Calculated properties

crystal  space group  case  theory  diffusion energy barrier [eV]
β-Y2Si2O7  C2/m  Y migration by the vacancy mechanism, charge: 3, path: the easiest  HSE06 on a learned potential's paths  1.41